Simulation summary

LaScPt2Zn (I-4m2) was studied in AM05, where its lowest optical phonon at the zone centre (negative if imaginary) equals 78.12 cm⁻¹. Within r2SCAN+D3(BJ), In2Ga2Se3Te (Cm) (-1% biaxial strain in the (100) plane) is found to have a lowest optical phonon at the zone centre (negative if imaginary) of 44.12 cm⁻¹.